First-principles data

hybrid DFT (HSE06) gives monoclinic KCrC4H4O10 (space group C2/m, No. 12) a calculated largest E_g near the Fermi energy of 5.041 eV, a calculated HOMO-LUMO energy gap ΔE_HL of 5.041 eV and a max. atomic spin moment m_s of 2.602 μ_B.

rMS-RPBEl predicts that MgCd2Zn3Se6 (space group P3m1) has a calculated largest E_g near the Fermi energy of 1.296 eV and a calculated HOMO-LUMO energy gap ΔE_HL of 1.296 eV.

DFT (r2SCAN) gives a neutral F interstitial in CoPbO6At (space group P312) (27-atom cell) a calculated largest E_g near the Fermi energy of 0.445 eV and a calculated HOMO-LUMO energy gap ΔE_HL of 0.000 eV.

RS-DDH predicts that tetragonal BiAlO3 (space group P4mm, No. 99) has a calculated largest E_g near the Fermi energy of 3.273 eV and a calculated HOMO-LUMO energy gap ΔE_HL of 3.273 eV.